Simulation summary

With DFT-PBEsol, we obtain for SrPbCa2Zn2S6 in Amm2 an onset of strong absorption (10 per μm) of 3.068 eV, a reflectance at 589 nm of 24.72 %, a refractive index at 589 nm of 2.977, an extinction coefficient at 589 nm of 0.001, a refractive index at 193 nm of 1.714 and an extinction coefficient at 193 nm of 1.718.